First-principles data

ZrIr4Sn6 in I-42m by DFT (r2SCAN) => resistivity times mean free path along worst axis 37.2 ×10⁻¹⁶ Ω m²
CaPt4Ga6 in P-6m2 by DFT (r2SCAN) => resistivity times mean free path along worst axis 19.8 ×10⁻¹⁶ Ω m²
Mg₅Pt in P6̄2m by DFT (r2SCAN) => resistivity times mean free path along worst axis 11.5 ×10⁻¹⁶ Ω m²
Co₂Ni₂Pt in C2/m by DFT (r2SCAN) => resistivity times mean free path along worst axis 7.76 ×10⁻¹⁶ Ω m², spin polarisation of current 43 %
FeGaAl in I4mm by DFT (r2SCAN) => resistivity times mean free path along worst axis 268 ×10⁻¹⁶ Ω m²
La₂PdZn₄Ga₃ in P4̄m2 by DFT (r2SCAN) => resistivity times mean free path along worst axis 19.7 ×10⁻¹⁶ Ω m²
La₉InAl₂ in P4/mmm by DFT (r2SCAN) => resistivity times mean free path along worst axis 15.3 ×10⁻¹⁶ Ω m², spin polarisation of current 1 %
RhHf₂N₂ in I4/mmm by DFT (r2SCAN) => resistivity times mean free path along worst axis 66.0 ×10⁻¹⁶ Ω m²